Simulation summary

1. Au3Y (Pmmn), substitutional zinc on the gold site (site 1 of 2), 1-in-24 replacement: PBEsol substitution energy 0.32 eV